DFT results

According to hybrid DFT (HSE06), K2SnS3 (potassium trithiostannate) (Cmc2_1, no. 36) has a calculated electronic band gap of 2.39 eV.

At the r²SCAN+D4 level, HfSbTe (Immm) shows a calculated electronic band gap of 0.00 eV.

According to hybrid DFT (HSE06), BiAl2S4 (P4/nnc, no. 126) has a calculated electronic band gap of 3.36 eV.

According to hybrid DFT (HSE06), BeSn4O2(BO3)2 (P-4, no. 81) has a calculated electronic band gap of 2.15 eV.

Experimentally, PbTe (Fm-3m) has a band gap of 0.31 eV (direct). According to hybrid DFT (HSE06), PbTe (lead(II) telluride) (P6_3/mmc, no. 194) has a calculated electronic band gap of 0.94 eV.

At the hybrid DFT (HSE06) level, Na2YbCdSb2 (Pmc21) shows a calculated electronic band gap of 0.83 eV.

At the hybrid DFT (HSE06) level, KAlTe2 (I4/mcm, no. 140) shows a calculated electronic band gap of 2.43 eV.

At the hybrid DFT (HSE06) level, Na2PdSe2 (Cmc2_1, no. 36) shows a calculated electronic band gap of 1.55 eV.

At the DFT (PBE) level, HfCrAl6 (Cmmm, no. 65) shows a calculated electronic band gap of 0.00 eV.

When YOs3B2 (orthorhombic) is measured, the band gap is 0 eV (a metal, no gap). According to DFT (r2SCAN), YOs3B2 (P6/mmm, no. 191) has a calculated electronic band gap of 0.00 eV.

According to DD-r²SCANH with spin-orbit coupling, CaHgOBr2 (P2_1/m, no. 11) has a calculated electronic band gap of 4.58 eV.

At the GW (G0W0@r²SCAN) level, Na2TiS3 (Imm2, no. 44) shows a calculated electronic band gap of 2.75 eV.

According to DD-r²SCANH with spin-orbit coupling, Tl3TaSe4 (thallium tantalum selenide) (I-43m, no. 217) has a calculated electronic band gap of 2.67 eV.

According to hybrid DFT (HSE06), InZrTaN4 (Ima2) has a calculated electronic band gap of 1.79 eV.

According to hybrid DFT (HSE06), Cd3ZnTe4 (Pmn21) has a calculated electronic band gap of 1.74 eV.

At the r²SCAN+rVV10 level, Na2TlInBr4 (Amm2, no. 38) shows a calculated electronic band gap of 1.84 eV.

At the DFT (r2SCAN) level, Ho2Ag3Cd2Al (R-3m, no. 166) (remark: 4f levels left out) shows a calculated electronic band gap of 0.00 eV.

At the hybrid DFT (HSE06) level, Hg2CdSnF6 (Pnnm, no. 58) shows a calculated electronic band gap of 3.24 eV.

At the r²SCAN+rVV10 level, CaIn4I6 (P4/mnc, no. 128) shows a calculated electronic band gap of 1.64 eV.

According to hybrid DFT (HSE06), KHTe (R3m, no. 160) has a calculated electronic band gap of 3.47 eV.

At the DFT (r2SCAN) level, Ba3Hf2O7 (I4/mmm, no. 139) shows a calculated electronic band gap of 4.19 eV.

According to r²SCAN+rVV10, TiH (titanium monohydride) (Fm-3m, no. 225) has a calculated electronic band gap of 0.00 eV.

At the DFT (PBEsol) level, LiSc2TcAg2 (P4/mmm, no. 123) shows a calculated electronic band gap of 0.00 eV.

According to hybrid DFT (HSE06), Ho2TiO5 (Pnma) (remark: 4f levels left out) has a calculated electronic band gap of 5.20 eV.

According to HSE06+D3, KZnHF2 (P4/mmm) has a calculated electronic band gap of 3.47 eV.

According to hybrid DFT (HSE06), Ra2AuBi (Fm-3m) has a calculated electronic band gap of 0.88 eV.

At the hybrid DFT (HSE06) level, Tl2HgSiS4 (I-42m, no. 121) shows a calculated electronic band gap of 1.78 eV.

At the hybrid DFT (HSE06) level, Ta3N5 (Cmcm) shows a calculated electronic band gap of 2.26 eV.

According to rev-vdW-DF2, ThSe2 (thorium diselenide) (Amm2, no. 38) has a calculated electronic band gap of 0.25 eV.

At the r²SCAN+rVV10 level, Sn4O(PO4)2 (I-42d, no. 122) shows a calculated electronic band gap of 2.90 eV.

According to hybrid DFT (HSE06), Na4SrBi2 (R-3m, no. 166) has a calculated electronic band gap of 0.43 eV.

According to hybrid DFT (HSE06), LiIn(CO3)2 (C2/c, no. 15) has a calculated electronic band gap of 5.54 eV.